DFT results

## ordered Si₀.₅Sn₀.₅ in Cm, -1% biaxial strain parallel to (001)
LAK results
computed band gap: 0.00 eV

## ordered SiS₁.₅Se₀.₅ in Fmm2, under 12 GPa
HSEsol results
computed band gap: 0.00 eV

## Ce₂FeNiN in P4/mmm
HSE06 results
computed band gap: 0.00 eV

## Y2NiZn in P4/mmm
r2SCAN+rVV10 results
computed band gap: 0.00 eV

## Ti2MoTe6 in C2/m
rVV10 results
computed band gap: 0.00 eV

## NaPbMnH₆ in F4̄3m
AM05 results
computed band gap: 0.00 eV

## YTaPb in P4/nmm
LDA (VWN) results
computed band gap: 0.00 eV

## CuMnO2 in P-1, +1% uniaxial strain along [100], other dimensions held
PBEsol results
computed band gap: 0.59 eV

## CaAl₂Te₄ in I422
PBEsol results
computed band gap: 1.21 eV

## Cu₂PbTe₃ in Imm2, lattice parameters set to Cu₂SnTe₃ values
HSE06 results
computed band gap: 0.00 eV

## As₂STe₂ in P2/m
r2SCANh results
computed band gap: 0.63 eV

## MgCdSeTe in P3m1
HSE06 results
computed band gap: 1.79 eV